Computed values

diamond cubic Si (Fd-3m), N on Si's site next to interstitial C, charge +1, atom: N with 3 Si at 1.70 to 1.80 Å, part of the defect / r²SCAN ΔSCF (remark: such values missed their lab check; one k-point can split like atoms by about 0.3 eV) / ΔEB(N 1s) relative to N_Si (q = -1) 0.79 eV / initial-state component of the N 1s XPS chemical shift, referenced to nitrogen substituting for silicon in the -1 charge state 0.49 eV / N 1s XPS shift due to final-state effects (referenced to nitrogen substituting for silicon in the -1 charge state) 0.30 eV
amorphous SiO₂ surface with an OH density of 4.1 nm⁻², reaction O-H* + SiHCl3 → O-SiCl3* + H2, 1.45 nm² cell, gas at 10 Pa / transition-state theory on HSE06-D3(BJ)//r²SCAN+rVV10 (remark: r2SCAN+rVV10 missed its lab check on sticking probabilities; one patch of a glass that a learned potential made; the slab has a lower form; with estimated vibrations) / log10 of the site-normalised net rate (s⁻¹) at 150 °C, parallel reactions not considered -8.5 / log10 of the site-normalised net rate (s⁻¹) at 250 °C, parallel reactions not considered -7.2 / log10 of the site-normalised net rate (s⁻¹) at 350 °C, parallel reactions not considered -6.3 / log10 of the site-normalised net rate (s⁻¹) at 450 °C, parallel reactions not considered -5.7
amorphous In-Zn oxide (In:Zn = 1:1), In atom (neighbours O at 2.04, 2.13, 2.16, 2.25 and 2.33 Å; nearest metal Zn at 3.01 Å; 5.35 Å from the defect) at an O vacancy (charge +1; the missing O was bonded to 2 In and 1 Zn; nearest metals In at 2.0 Å, Zn at 2.1 Å, In at 2.3 Å, In at 3.1 Å and Zn at 3.8 Å) / LAK on r²SCAN geometries (remark: a learned potential made the glass; it may ionize in a larger cell; this form is never the stable one in HSE06) / site-projected s spin magnetisation (PAW sphere) 0.002 electrons / p-orbital spin population in the atom's PAW sphere 0.001 electrons / d component of the site-projected spin magnetisation (PAW sphere) 0.000 electrons
unsupported 6-cation-layer HfO₂ (001) slab cleaved from the monoclinic P21/c phase, 2×1 cell, bare, doped with 2 N for O and 1 O vacancy per 53 Å² cell, dopants in the second cation layer / r²SCAN+rVV10 (remark: not checked against measurements) / average change in bond vectors far from the dopants 0.03 Å